Calculated properties

## the reaction Rh(C2H4)2(acac)* → Rh(CH3C(O)CHC(CH2)O)(C2H4)2* + H* on Rh(211) precovered with 7.9 NH per nm², 1.78 nm² cell, acac: acetylacetonate
harmonic transition-state theory on rev-vdW-DF2 results
remark: this method missed its lab check on clean surfaces' barriers; may be too fast, as any rise to the separated fragments isn't counted
log10 of the forward rate coefficient in s⁻¹ at 200 °C: -0.8
log10 of the forward rate coefficient in s⁻¹ at 300 °C: 1.5
log10 of the forward rate coefficient in s⁻¹ at 400 °C: 3.0
log10 of the unblocked reaction probability per gas-surface encounter at 300 °C (no blocking by the layer): -6.4

## surface reaction Al(CH3)ClF_ads → Al(CH3)F_ads + Cl_ads on RuAl(110), Al/Ru termination
harmonic transition-state theory on RPBE//rev-vdW-DF2 results
log10 of the forward rate coefficient in s⁻¹ at 200 °C: 11.2
log10 of the forward rate coefficient in s⁻¹ at 300 °C: 11.5
log10 of the forward rate coefficient in s⁻¹ at 400 °C: 11.7
log10 of the reverse reaction rate per site in s⁻¹ at unit coverages and 300 °C: 12.6
reactive sticking coefficient at 300 °C (log10): 0.0

## the reaction Al(CH3)3* → Al(CH3)2* + CH3* on Mo(321) precovered with 3.6 N(CH3)2 per nm², 1.11 nm² cell
harmonic transition-state theory on RPBE//rev-vdW-DF2 results
remark: the layer rearranges into a higher form than its reference, and a lower one may exist; an adsorbed state may be short-lived; it may split as it lands; may be too fast, as any rise to the separated fragments isn't counted; the reactant is unbound in this method, so this means little
log10 of the forward rate coefficient in s⁻¹ at 200 °C: 12.1
log10 of the forward rate coefficient in s⁻¹ at 300 °C: 12.2
log10 of the forward rate coefficient in s⁻¹ at 400 °C: 12.4

## reaction Me-amd* → CH3CNCH3* + CH3N* on Co/Si-terminated CoSi2(110), Me-amd: N,N'-dimethylacetamidinate
harmonic transition-state theory on rev-vdW-DF2 results
remark: this method missed its lab check on barriers
log10 of the forward rate coefficient in s⁻¹ at 200 °C: 5.5
log10 of the forward rate coefficient in s⁻¹ at 300 °C: 6.7
log10 of the forward rate coefficient in s⁻¹ at 400 °C: 7.5
log10 of the reverse reaction rate per site in s⁻¹ at unit coverages and 300 °C: -0.5

## reaction Sc(Me-amd)3* → Sc(CH3NC(CH3)NCH2)(Me-amd)2* + H* on Al/Sc-terminated Al3Sc(111) precovered with 10.3 Sc per nm², 2.03 nm² cell, Me-amd: N,N'-dimethylacetamidinate
harmonic transition-state theory on r2SCAN+rVV10//rev-vdW-DF2 results
remark: the same calculation in rev-vdW-DF2 missed its lab check on clean surfaces' barriers; the surface itself rearranges; the barrier may be too high, as the path starts above the reactants' lowest state; may be too fast, as any rise to the separated fragments isn't counted
log10 of the forward rate coefficient in s⁻¹ at 200 °C: 8.6
log10 of the forward rate coefficient in s⁻¹ at 300 °C: 9.3
log10 of the forward rate coefficient in s⁻¹ at 400 °C: 9.9

## reaction Al(CH3CH(CH2)CH3)2(hfac)* → Al(CH3CH(CH2)CH3)2* + hfac* on Al/Cu-terminated η2-CuAl(001) (axes b < c < a), hfac: hexafluoroacetylacetonate
harmonic transition-state theory on rev-vdW-DF2 results
remark: this method missed its lab check on barriers; only an estimate, as no saddle converged
log10 of the forward rate coefficient in s⁻¹ at 200 °C: 0.7
log10 of the forward rate coefficient in s⁻¹ at 300 °C: 3.0
log10 of the forward rate coefficient in s⁻¹ at 400 °C: 4.6
log10 of the reverse reaction rate per site in s⁻¹ at unit coverages and 300 °C: 7.7
reactive sticking coefficient at 300 °C (log10): 0.0

## reaction Al(N(CH3)2)2(iPr-amd)* → Al(N(CH3)2)2* + iPr-amd* on Al/Cu-terminated θ-CuAl2(101), iPr-amd: N,N'-diisopropylacetamidinate
harmonic transition-state theory on rev-vdW-DF2 results
remark: this method missed its lab check on barriers; the surface itself rearranges; DFT didn't follow the whole path
log10 of the forward rate coefficient in s⁻¹ at 200 °C: -1.2
log10 of the forward rate coefficient in s⁻¹ at 300 °C: 1.1
log10 of the forward rate coefficient in s⁻¹ at 400 °C: 2.8
log10 of the reverse reaction rate per site in s⁻¹ at unit coverages and 300 °C: 0.1
reactive sticking coefficient at 300 °C (log10): -4.7

## HCOOH* → HCOO* + H* on Ir(211) with 1.6 hfac ligands per nm² preadsorbed, 1.82 nm² cell, hfac: hexafluoroacetylacetonate
harmonic transition-state theory on RPBE//rev-vdW-DF2 results
log10 of the forward rate coefficient in s⁻¹ at 200 °C: 10.7
log10 of the forward rate coefficient in s⁻¹ at 300 °C: 11.1
log10 of the forward rate coefficient in s⁻¹ at 400 °C: 11.3
log10 of the reverse reaction rate per site in s⁻¹ at unit coverages and 300 °C: 4.1

## CH3CHNCH3* → CH3CNCH3* + H* on the Ni/Si-terminated NiSi(010) surface (lattice parameters b < a < c)
harmonic transition-state theory on optB88-vdW//rev-vdW-DF2 results
remark: the same calculation in rev-vdW-DF2 missed its lab check on barriers
log10 of the forward rate coefficient in s⁻¹ at 200 °C: 7.0
log10 of the forward rate coefficient in s⁻¹ at 300 °C: 8.2
log10 of the forward rate coefficient in s⁻¹ at 400 °C: 9.0
log10 of the reverse reaction rate per site in s⁻¹ at unit coverages and 300 °C: 6.4
reactive sticking coefficient at 300 °C (log10): 0.0

## the reaction SiHCl3* → SiHCl2* + Cl* on Si-terminated tetragonal MoSi2(112) precovered with 5.6 I per nm², 1.24 nm² cell
harmonic transition-state theory on optB88-vdW//rev-vdW-DF2 results
remark: the same calculation in rev-vdW-DF2 missed its lab check on clean surfaces' barriers; the surface itself rearranges; the barrier may be too high, as the path starts above the reactants' lowest state; the layer rearranges into a higher form than its reference, and a lower one may exist; the search may have missed a lower arrangement of the layer
log10 of the forward rate coefficient in s⁻¹ at 200 °C: -6.3
log10 of the forward rate coefficient in s⁻¹ at 300 °C: -3.2
log10 of the forward rate coefficient in s⁻¹ at 400 °C: -0.9

## SiCl2N(CH3)2* → SiClN(CH3)2* + Cl* on Si-terminated HfSi(210) (b < c < a)
harmonic transition-state theory on rev-vdW-DF2 results
remark: this method missed its lab check on barriers
log10 of the forward rate coefficient in s⁻¹ at 200 °C: 12.5
log10 of the forward rate coefficient in s⁻¹ at 300 °C: 12.5
log10 of the forward rate coefficient in s⁻¹ at 400 °C: 12.5
log10 of the reverse reaction rate per site in s⁻¹ at unit coverages and 300 °C: 8.8

## elementary step RuCl2(CO)3* → RuCl2(CO)2* + CO* on Ru(0001) at an Si precoverage of 11.8 nm⁻², slab area 1.02 × 10⁻¹⁴ cm² per cell
harmonic transition-state theory on optB88-vdW//rev-vdW-DF2 results
remark: the same calculation in rev-vdW-DF2 missed its lab check on clean surfaces' barriers; the surface itself rearranges; an adsorbed state may be short-lived; it may split as it lands; the layer has a lower arrangement that the search missed; the barrier may be too high, as the path starts above the reactants' lowest state; the layer rearranges into a lower form than its reference; may be too fast, as any rise to the separated fragments isn't counted
log10 of the forward rate coefficient in s⁻¹ at 200 °C: 1.8
log10 of the forward rate coefficient in s⁻¹ at 300 °C: 3.8
log10 of the forward rate coefficient in s⁻¹ at 400 °C: 5.2

## AlClI2* → AlI2* + Cl* on the Al-terminated NiAl(100) surface
harmonic transition-state theory on RPBE//rev-vdW-DF2 results
log10 of the forward rate coefficient in s⁻¹ at 200 °C: 7.2
log10 of the forward rate coefficient in s⁻¹ at 300 °C: 8.2
log10 of the forward rate coefficient in s⁻¹ at 400 °C: 9.0
reactive sticking coefficient at 300 °C (log10): 0.0

## the reaction Al(N(CH3)2)2(dmap)* → Al(N(CH3)2)(dmap)* + N(CH3)2* on Al-terminated Ni2Al3(10-11), dmap: 1-dimethylamino-2-propoxide
harmonic transition-state theory on rev-vdW-DF2 results
remark: this method missed its lab check on barriers; the barrier may be far too high, as the path may not begin at the reactant's lowest pose
log10 of the forward rate coefficient in s⁻¹ at 200 °C: 1.4
log10 of the forward rate coefficient in s⁻¹ at 300 °C: 3.3
log10 of the forward rate coefficient in s⁻¹ at 400 °C: 4.7
log10 of the reverse reaction rate per site in s⁻¹ at unit coverages and 300 °C: -0.7
reactive sticking coefficient at 300 °C (log10): 0.0